Q: What does PBEsol give for Rh2CuAl3 [Cmmm]?
A: The density of states within about 0.2 eV of the Fermi level is 0.415 states/eV per atom.

Task: estimate the LDA result for YScIn2N4 [C2/m] (+2.4% biaxial strain in the (001) plane).
Answer: calculated smallest direct gap 1.680 eV

Q: What does PET-OMAD-S+D3(BJ) (machine-learned potential) give for KLi2As [Pmmn]?
A: The volume is 20.9 Å³/atom.

Task: estimate the PET-MAD-S 1.6 (machine-learned potential) result for InGa2P3 [I-4m2] (at 2 GPa).
Answer: volume 21.4 Å³/atom